Compound  Space group  System  Method  Peak p-type ZT at 300 K with the calculated lattice thermal conductivity
rubidium thallium copper oxide (RbTlCu$_{2}$O$_{2}$)  P-4m2  temperature: 300  derived from AMSET without the carriers' screening of phonons (r2SCAN's bands fitted to HSE06's, with spin-orbit coupling), and from the phonons' Boltzmann equation (r2SCAN+U)  0.10
silver magnesium tin telluride (Ag$_{2}$MgSnTe$_{4}$)  I-4  temperature: 300  derived from AMSET without the carriers' screening of phonons (r2SCAN's bands fitted to HSE06's, with spin-orbit coupling), and from the phonons' Boltzmann equation (r2SCAN)  0.20
Te$_{8}$Se  C2  temperature: 300  derived from AMSET without the carriers' screening of phonons (r2SCAN's bands fitted to HSE06's, with spin-orbit coupling), and from the phonons' Boltzmann equation (r2SCAN+rVV10)  0.26
gold tantalum telluride (Au$_{3}$TaTe$_{4}$)  P-43m  temperature: 300, bands: hse06, carriers: holes, doping: 19  derived from AMSET without the carriers' screening of phonons (r2SCAN's bands fitted to HSE06's, with spin-orbit coupling), and from the phonons' Boltzmann equation (r2SCAN+rVV10)  0.22
magnesium antimonide (MgSb$_{2}$)  I4$_{1}$22  temperature: 300  derived from AMSET without the carriers' screening of phonons (r2SCAN's bands fitted to HSE06's, with spin-orbit coupling), and from the phonons' Boltzmann equation (r2SCAN+rVV10)  0.26
As$_{2}$Se$_{3}$  C2/m  -  derived from AMSET without the carriers' screening of phonons (r2SCAN's bands fitted to HSE06's, with spin-orbit coupling), and from the phonons' Boltzmann equation (r2SCAN+rVV10)  0.30
alpha-As$_{2}$Te$_{3}$  -  temperature: 300  derived from AMSET without the carriers' screening of phonons (r2SCAN's bands fitted to HSE06's, with spin-orbit coupling), and from the phonons' Boltzmann equation (r2SCAN+rVV10)  0.39
CuAg$_{3}$Si$_{2}$Te$_{6}$  P1  temperature: 300, bands: hse06, carriers: holes, doping: 19  derived from AMSET without the carriers' screening of phonons (r2SCAN's bands fitted to HSE06's, with spin-orbit coupling), and from the phonons' Boltzmann equation (r2SCAN+rVV10)  0.39
CsCu3O2  P-3m1  temperature: 300  derived from AMSET without the carriers' screening of phonons (r2SCAN's bands fitted to HSE06's, with spin-orbit coupling), and from the phonons' Boltzmann equation (r2SCAN+U)  0.07